DFT results

Formula; System; Functional; Remark; Result
Ge-alloyed polar Pca2₁ Hf₀.₅Zr₀.₅O₂ with Ge on 6.25% of cation sites; (001) film at 0% biaxial strain, one quasi-random Hf15Zr15Ge2O64 cell, lowest unconstrained path found for polarization reversal in 32 formula units; LDA; not checked against measurements; ferroelectric switching barrier 19.2 meV per formula unit
wurtzite AlN co-doped with Zn (16.7% of cation sites) and Si (16.7% of cation sites); stress-free, one quasi-random Al32Zn8Si8N48 cell, lowest unconstrained path found for polarization reversal in 48 formula units; HSE06 on r²SCAN+rVV10 geometries; not checked against measurements; ferroelectric switching barrier 90.3 meV per formula unit
La/Ta co-substituted Pca2₁ HfO₂ (La on 6.25% of cation sites, Ta on 6.25% of cation sites); stress-free, one quasi-random Hf28La2Ta2O64 cell, uniform polarization reversal with oxygen crossing the cation planes, through Pbcm; PBEsol; not checked against measurements; "ferroelectric switching barrier 151.1 meV per formula unit; energy difference between the reversed and initial states at fixed dopant positions 0.5 meV per formula unit; ½ΔP on switching, c-axis component 68.3 μC cm⁻²"
Ti-alloyed polar Pca2₁ Hf₀.₅Zr₀.₅O₂ with Ti on 6.25% of cation sites; (111) film at -2% biaxial strain, one quasi-random Hf15Zr15Ti2O64 cell, uniform polarization reversal with oxygen crossing the cation planes, through Pbcm; HSE06 on r²SCAN+rVV10 geometries; not checked against measurements; ferroelectric switching barrier 144.6 meV per formula unit
GaN (wurtzite), Ge content 12.5% of cation sites, compensating cation vacancies 4.17% of cation sites; stress-free, one quasi-random Ga40Ge6N48 cell, uniform polarization reversal through the layered hexagonal structure; r²SCAN+rVV10; not checked against measurements; "ferroelectric switching barrier 424.0 meV per formula unit; energy difference between the reversed and initial states at fixed dopant positions 8.5 meV per formula unit; ½ΔP on switching, c-axis component 134.8 μC cm⁻²"
polar orthorhombic (Pca21) HfO2 with Y on 6.25% of the cation sites, compensating vacancies on 1.56% of the O sites and uncompensated vacancies on 1.56% of the O sites; stress-free, one quasi-random Hf30Y2O62 cell, uniform polarization reversal through the tetragonal structure; LDA; not checked against measurements; "ferroelectric switching barrier 65.7 meV per formula unit; energy difference between the reversed and initial states at fixed dopant positions 25.0 meV per formula unit; ½ΔP on switching, c-axis component 52.0 μC cm⁻²"
polar orthorhombic Hf₀.₅Zr₀.₅O₂ (space group 29) with cation-site Mg at 3.12% and compensating O vacancies on 1.56% of the O sublattice; (111) film at -3% biaxial strain, one quasi-random Zr16Hf15MgO63 cell, uniform polarization reversal through the tetragonal structure; HSE06 on r²SCAN+rVV10 geometries; "not checked against measurements; the tetragonal structure is no minimum here, so the path may pass by others"; ferroelectric switching barrier 22.2 meV per formula unit
orthorhombic Pca2_1 ZrO₂ with Al and Gd on 3.12% and 3.12% of the cation sites and compensating V_O on 1.56% of the O sites; stress-free, one quasi-random Zr30AlGdO63 cell, uniform polarization reversal with the polar and spacer layers swapping roles; HSE06 on r²SCAN+rVV10 geometries; not checked against measurements; ferroelectric switching barrier 23.3 meV per formula unit
polar orthorhombic (Pca21) HfO2 with Gd on 6.25% of the cation sites and Ta on 6.25% of the cation sites; stress-free, one quasi-random Hf28Gd2Ta2O64 cell, uniform polarization reversal with oxygen crossing the cation planes, through Pbcm; LDA; not checked against measurements; "ferroelectric switching barrier 156.0 meV per formula unit; energy difference between the reversed and initial states at fixed dopant positions 0.3 meV per formula unit; ½ΔP on switching, c-axis component 67.2 μC cm⁻²"
Ga/Nb co-substituted Pca2₁ ZrO₂ (Ga on 6.25% of cation sites, Nb on 6.25% of cation sites); stress-free, one quasi-random Zr28Ga2Nb2O64 cell, lowest unconstrained path found for polarization reversal in 32 formula units; HSE06 on r²SCAN+rVV10 geometries; not checked against measurements; ferroelectric switching barrier 12.7 meV per formula unit
wurtzite AlN with Cr on 33.3% of the cation sites; stress-free, one quasi-random Al32Cr16N48 cell, lowest unconstrained path found for polarization reversal in 48 formula units; PBEsol; "not checked against measurements; a structure has almost no gap, so the k-mesh may be too coarse; the saddle is unconfirmed; an electronic state is unsure"; ferroelectric switching barrier 77.8 meV per formula unit
wurtzite GaN with B on 16.7% of the cation sites; (0001) film at +3% biaxial strain, one quasi-random Ga40B8N48 cell, lowest unconstrained path found for polarization reversal in 48 formula units; r2SCAN; not checked against measurements; ferroelectric switching barrier 91.9 meV per formula unit
polar orthorhombic (Pca21) HfO2 with La on 12.5% of the cation sites and F on 6.25% of the anion sites; stress-free, one quasi-random Hf28La4O60F4 cell, lowest unconstrained path found for polarization reversal in 32 formula units; PBEsol; not checked against measurements; ferroelectric switching barrier 48.2 meV per formula unit
polar orthorhombic (Pca21) HfO2 with Sr on 3.12% of the cation sites and compensating vacancies on 1.56% of the O sites; (001) film at -2% biaxial strain, one quasi-random Hf31SrO63 cell, uniform polarization reversal with oxygen crossing the cation planes, through Pbcm; r²SCAN+rVV10; not checked against measurements; "ferroelectric switching barrier 142.6 meV per formula unit; energy difference between the reversed and initial states at fixed dopant positions -0.1 meV per formula unit; ½ΔP on switching, c-axis component 64.4 μC cm⁻²"
ferroelectric orthorhombic (Pca2_1) ZrO₂ with 4.69% uncompensated oxygen vacancies (per O site); stress-free, Zr32O61 cell, uniform polarization reversal with oxygen crossing the cation planes, through Pbcm; LDA; not checked against measurements; "ferroelectric switching barrier 87.2 meV per formula unit; energy difference between the reversed and initial states at fixed dopant positions 2.5 meV per formula unit; ½ΔP on switching, c-axis component 62.4 μC cm⁻²"
wurtzite ZnO with Mg on 33.3% of the cation sites; stress-free, one quasi-random Zn32Mg16O48 cell, lowest unconstrained path found for polarization reversal in 48 formula units; PBEsol; "not checked against measurements; its saddle is one of uniform reversal"; ferroelectric switching barrier 59.3 meV per formula unit
ZrO₂ doped with 12.5% Ta (cation-site basis) in the polar orthorhombic Pca2_1 phase, with 3.12% cation vacancies (cation-site basis) as charge compensation; stress-free, one quasi-random Zr27Ta4O64 cell, uniform polarization reversal with oxygen crossing the cation planes, through Pbcm; LDA; not checked against measurements; "ferroelectric switching barrier 125.7 meV per formula unit; energy difference between the reversed and initial states at fixed dopant positions 2.1 meV per formula unit; ½ΔP on switching, c-axis component 65.5 μC cm⁻²"
polar orthorhombic HfO₂ (space group 29) with cation-site Al at 6.25% and compensating O vacancies on 1.56% of the O sublattice; (111) film at -1% biaxial strain, one quasi-random Hf30Al2O63 cell, uniform polarization reversal through the tetragonal structure; PBEsol; "not checked against measurements; the tetragonal structure is distorted"; "ferroelectric switching barrier 44.0 meV per formula unit; energy difference between the reversed and initial states at fixed dopant positions 31.1 meV per formula unit; ½ΔP on switching, c-axis component 45.9 μC cm⁻²"
polar orthorhombic (Pca21) HfO2 with N on 3.12% of the anion sites and compensating vacancies on 1.56% of the O sites; stress-free, Hf32O61N2 cell, lowest unconstrained path found for polarization reversal in 32 formula units; r2SCAN; not checked against measurements; ferroelectric switching barrier 56.6 meV per formula unit
Hf₀.₅Zr₀.₅O₂:(Gd,F) in the polar Pca2₁ phase, 3.12% cation-site Gd and 1.56% anion-site F; stress-free, one quasi-random Zr16Hf15GdO63F cell, uniform polarization reversal with oxygen crossing the cation planes, through Pbcm; LDA; not checked against measurements; "ferroelectric switching barrier 144.8 meV per formula unit; energy difference between the reversed and initial states at fixed dopant positions 0.5 meV per formula unit; ½ΔP on switching, c-axis component 65.8 μC cm⁻²"
polar orthorhombic (Pca21) HfO2 with Si on 3.12% of the cation sites and uncompensated vacancies on 3.12% of the O sites; stress-free, one quasi-random Hf31SiO62 cell, uniform polarization reversal with oxygen crossing the cation planes, through Pbcm; r2SCAN; not checked against measurements; "ferroelectric switching barrier 177.8 meV per formula unit; energy difference between the reversed and initial states at fixed dopant positions 10.3 meV per formula unit; ½ΔP on switching, c-axis component 73.5 μC cm⁻²"
wz-AlN with a cation-site Cr concentration of 4.17%; stress-free, one quasi-random Al46Cr2N48 cell, lowest unconstrained path found for polarization reversal in 48 formula units; r²SCAN+rVV10; not checked against measurements; ferroelectric switching barrier 95.2 meV per formula unit
wurtzite GaN co-doped with Ca (4.17% of cation sites) and Ta (2.08% of cation sites); stress-free, one quasi-random Ga45Ca2TaN48 cell, lowest unconstrained path found for polarization reversal in 48 formula units; r2SCAN; not checked against measurements; ferroelectric switching barrier 106.3 meV per formula unit
polar orthorhombic (Pca21) ZrO2; (001) film at +3% biaxial strain, uniform polarization reversal with the polar and spacer layers swapping roles; r²SCAN+rVV10; "not checked against measurements; the path passes a structure below both polar states"; ferroelectric switching barrier 10.3 meV per formula unit